DFT results

At the RPBE level, Ta at the coincidence interface of Mo(110) with β-Si3N4(0001) (one solute atom per 1.05 nm², matched at 15:2 surface cells, rotated by 19.5°, Si3N4 strained by 3.6% and 1.5%) (remark: not checked against measurements; an idealized interface, with no sites tried inside the Si3N4) shows a solute segregation energy to the lowest-energy site from a substitutional site in bulk Mo (negative if bound) of -0.34 eV.
According to r²SCAN+rVV10, a neutral N atom on Si's site in adsorbate-free Si(001)-(2×1) (2.36 nm² cell) (remark: this method missed its lab check; includes a rearrangement of the surface) has a surface-layer segregation energy, referenced to the ninth layer, negative if favourable of -2.42 eV, a third-layer segregation energy between the dimer rows, referenced to the ninth layer, negative if favourable of 0.11 eV, a ΔE(9→3) under a dimer row, negative when favorable of -1.41 eV, a segregation energy from layer 9 to layer 4 (between dimer rows), negative if favorable of 0.06 eV, a fourth-layer segregation energy under a dimer row, referenced to the ninth layer, negative if favourable of -1.66 eV and an energy change on moving the atom from the ninth to the sixth layer of 0.05 eV.
At the HSE06 (partly with r²SCAN force constants) + T-matrix and Boltzmann transport level, V on Si's site in 4H-SiC [P63mc] (4H polytype, quasi-cubic (k) Si site, charge +1, no free-carrier scattering, averaged over directions) (remark: the same calculation in r2SCAN missed its lab check on dopants that give free carriers; the defect's scattering is probably a little low; from a small supercell, whose images affect the defect strongly) shows a defect concentration at which κ$_{latt}$(300 K) is 10% below its defect-free value of 8.5e+18 per cm³ and a defect concentration at which κ$_{latt}$(300 K) is 50% below its defect-free value of 1.5e+20 per cm³.
According to scalar-relativistic ωB97M-V, the Si–Cr pair (neutral atoms, isolated) (lowest electronic state found, classical scattering by the repulsive part of the potential, by centre-of-mass energy) (remark: not checked against measurements) has a MTCS at 100 eV of 3.03 Å², a MTCS at 300 eV of 1.80 Å², a MTCS at 1000 eV of 0.825 Å² and a MTCS at 3000 eV of 0.371 Å².
According to ωB97X-D3(BJ), gaseous Rh(acac)(cod) (name: (acetylacetonato)(1,5-cyclooctadiene)rhodium) has a zero point energy (ZPE) of 8.148 eV.
At the RPBE//rev-vdW-DF2 level, *Mo(C$_{6}$H$_{6}$)$_{2}$ → *Mo(C$_{6}$H$_{6}$) + *C$_{6}$H$_{6}$ on Mo(110) (C$_{6}$H$_{6}$ precoverage 1.7 nm⁻²) (1.75 nm² cell) (remark: DFT didn't follow the whole path) shows a transition-state level on the energy profile, with the gas-phase reactant as zero of 1.23 eV.
At the PBE0-D3(BJ)//ωB97X-D3(BJ) level, the gas-phase dissociative ionization e⁻ + ZrCpBr2 → ZrCpBr⁺ + Br + 2 e⁻ (remark: not checked against measurements) shows a thermochemical onset at 0 K of 10.75 eV.
According to ωB97M-V//ωB97X-D3(BJ), gaseous Bi(SiH3)2 (name: bis(silyl)bismuth) has a contribution of bismuth 6p atomic orbitals to the molecular orbital that loses an electron on vertical ionization of 91 %, a contribution of hydrogen 1s atomic orbitals to the molecular orbital that loses an electron on vertical ionization of 7 % and a root-mean-square radius of the orbital emptied on vertical ionisation of 1.9 angstrom.